As2 B3 Sb1 (space group P3m1, #156), -0.75% biaxial strain in the (10-10) plane | DFT (LDA) | theoretical band gap 0.60 eV